Simulation summary

PBEsol gives Mg2SnGeN4 [Pc] an average high-frequency dielectric constant of 5.590 and a static refractive index n(0) averaged over directions of 2.364.
PBE+D3(BJ) predicts that HfZrCl8 [P2] has an average high-frequency dielectric constant of 3.278.
r2SCAN gives Li4Br3Cl [Pm-3m] an average high-frequency dielectric constant of 3.115, a static refractive index n(0) averaged over directions of 1.765 and a double refraction (ne − no) of 0.000.
PBEsol gives antifluorite Na2O an average high-frequency dielectric constant of 3.240, a static refractive index n(0) averaged over directions of 1.800 and a double refraction (ne − no) of 0.000.
LDA predicts that LuTlAsCl [R3m] has an average high-frequency dielectric constant of 7.864 and a static refractive index n(0) averaged over directions of 2.804.
PBEsol gives Li4Zn4As3P [P-43m] (remark: doubtful) an average high-frequency dielectric constant of 11.96 and a static refractive index n(0) averaged over directions of 3.459.
PBEsol predicts that MgZnGe2O4 [Pm] has an average high-frequency dielectric constant of 5.006 and a static refractive index n(0) averaged over directions of 2.237.
PBE predicts that BaCaZr2O6 [Fm-3m] has an average high-frequency dielectric constant of 4.759, a static refractive index n(0) averaged over directions of 2.182 and a double refraction (ne − no) of 0.000.
PBE gives wurtzite AlN [P63mc] an average high-frequency dielectric constant of 4.542, a static refractive index n(0) averaged over directions of 2.131 and a double refraction (ne − no) of 0.052. In experiments on it, the electronic permittivity is 4.6 and the refractive index is 2.15 (wurtzite, 300 K, infrared).
PBEsol predicts that CaPbZr2O6 [Pmm2] has an average high-frequency dielectric constant of 5.175.
PBE predicts that Al3BAs4 [P-43m] (remark: doubtful) has an average high-frequency dielectric constant of 10.91 and a static refractive index n(0) averaged over directions of 3.304.
PBE gives KLaHfTiO6 [F-43m] an average high-frequency dielectric constant of 5.605, a static refractive index n(0) averaged over directions of 2.367 and a double refraction (ne − no) of 0.000.
PBE gives NaLiN2O6 [R-3] an average high-frequency dielectric constant of 2.401, a static refractive index n(0) averaged over directions of 1.549 and a double refraction (ne − no) of -0.253.
PBE predicts that InGa2P3 [Cmc21] (remark: doubtful) has an average high-frequency dielectric constant of 10.67 and a static refractive index n(0) averaged over directions of 3.266.
PBE gives ordered Mg0.75Zn0.25O [P-43m] an average high-frequency dielectric constant of 3.357.
r2SCAN predicts that Sc3InGa2N6 [C2/m] has an average high-frequency dielectric constant of 8.067 and a static refractive index n(0) averaged over directions of 2.840.
PBE gives SrMgAlTaO6 [F-43m] an average high-frequency dielectric constant of 4.435.
PBE predicts that Li8Ge2SO7 [Pm] has an average high-frequency dielectric constant of 3.219 and a static refractive index n(0) averaged over directions of 1.794.
PBE gives zinc-blende GaP an average high-frequency dielectric constant of 10.64, a static refractive index n(0) averaged over directions of 3.262 and a double refraction (ne − no) of 0.000. Experiment gives GaP (F-43m) an electronic permittivity of 9.036 (300 K) and a refractive index of 3.36 (zincblende, 300 K).
PBE predicts that ordered Al0.25Ga0.75N [P-43m] has an average high-frequency dielectric constant of 5.603.
PBEsol predicts that HfGeO4 [Cmmm] has an average high-frequency dielectric constant of 4.685 and a static refractive index n(0) averaged over directions of 2.165.
PBEsol gives Cs2AgBiIBr5 [I4mm] an average high-frequency dielectric constant of 5.762 and a static refractive index n(0) averaged over directions of 2.400.
PBEsol predicts that orthorhombic BaF2 [Pnma] has an average high-frequency dielectric constant of 2.628 and a static refractive index n(0) averaged over directions of 1.621. As measured, BaF2 (Pnma) has a refractive index of 1.518 (9-coordinated Ba, at 589 nm, mean over crystal directions if anisotropic). As measured, BaF2 (Fm-3m) has an electronic permittivity of 2.1.
PBEsol predicts that ferroelectric LiTaO3 has an average high-frequency dielectric constant of 5.100, a static refractive index n(0) averaged over directions of 2.258 and a double refraction (ne − no) of 0.024. When it is measured, the electronic permittivity is 4.73 (single crystal, at 500 nm, in the basal plane, square of index near 500 nm, not long-wavelength limit), the refractive index is 2.227 (at 488 nm) and the size of the birefringence is 0.002 (stoichiometric, negative sign).